[PBEsol] BaCu2Ga in R-3m: ΔEf = -0.2 eV/atom
[r2SCAN+rVV10] tetragonal ScAsS in P4/nmm: ΔEf = -1.6 eV/atom
[r²SCAN] trigonal Li3Ni4Si2 in P-3m1: ΔEf = -0.4 eV/atom
[r²SCAN] orthorhombic CdZnAsBr in Pmma: ΔEf = -0.5 eV/atom
[HSE06] Ti4GaAlN2 in P-6m2: ΔEf = -1.3 eV/atom
[r2SCAN+rVV10] tetragonal Li2BaBi2 in I4/mmm: ΔEf = -0.8 eV/atom
[r2SCAN+rVV10] rhombohedral ZnInAsS in R3m: ΔEf = -0.6 eV/atom
[r2SCAN+rVV10] PdB26N27 in P1: ΔEf = -1.3 eV/atom
[r²SCAN] florenskyite (TiFeP): ΔEf = -1.0 eV/atom
[r²SCAN] orthorhombic Ce3CuSi2 in Pnma: ΔEf = -0.6 eV/atom
[r²SCAN] orthorhombic NaAlSeS in I2_12_12_1: ΔEf = -1.3 eV/atom
[HSE06] hexagonal bismuth(III) phosphate in P3_121: ΔEf = -2.0 eV/atom [experiment: BiPO4 (monoclinic, P21/c): formation enthalpy -1173 kJ/mol]
[r²SCAN] monoclinic Zr12V12C17 in C2/m, spin polarisation off: ΔEf = -0.8 eV/atom
[r²SCAN] monoclinic Sc6Ga2O in P2_1/c: ΔEf = -1.0 eV/atom
[r²SCAN] orthorhombic Cs12ScIr3F28 in Immm: ΔEf = -2.7 eV/atom
[r²SCAN] hexagonal HfRhSn in P-62m: ΔEf = -0.8 eV/atom
[rev-vdW-DF2] Cu(NH3)2(C2N3)2 in P21/c: ΔEf = 0.1 eV/atom
[r2SCANh] cubic YNiSb in F-43m: ΔEf = -1.1 eV/atom
[r²SCAN] Ta2N in P-3m1: ΔEf = -0.9 eV/atom [experiment: Ta2N (phase not stated): formation enthalpy -65 kcal/mol, or -0.94 eV/atom (298 K)]
[r2SCAN+rVV10] Hg4TeSeS2 in I-4: ΔEf = -0.2 eV/atom
[r2SCAN+rVV10] tetragonal Ca2AlO4 in I4/mmm: ΔEf = -3.0 eV/atom
[r²SCAN] Y2ReAl3 in P63/mmc: ΔEf = -0.5 eV/atom
[r2SCAN+rVV10] orthorhombic Ho2PoS2 in Immm: ΔEf = -2.0 eV/atom
[r²SCAN] CaZnSi in P63/mmc: ΔEf = -0.5 eV/atom